Simulation summary

| Formula | System | Functional | Remark | Energy of the crystal that it was cut from relative to the bulk monoclinic (P21/c) phase [meV per cation] |
|---|---|---|---|---|
| vacuum-separated ZrO$_2$ (011) slab containing 8 cation planes and constructed from the non-centrosymmetric orthorhombic structure (space group Pca2_1) | polar axis c, with 1 × (O²⁻ added on the positive face and O²⁻ taken off on the negative face) per 38 Å² cell | one-shot HSE06 on r2SCAN+rVV10 orbitals and geometries | not checked against measurements | 62.4 |
| free-standing (101) slab of tetragonal (P42/nmc) HfO$_2$ with 5 cation layers | Miller indices referred to a 3.6 × 3.6 × 5.2 Å cell, 2 H$_2$O adsorbed per 45 Å² surface cell on each side | r2SCAN on r2SCAN+rVV10 geometries | not checked against measurements | 147.5 |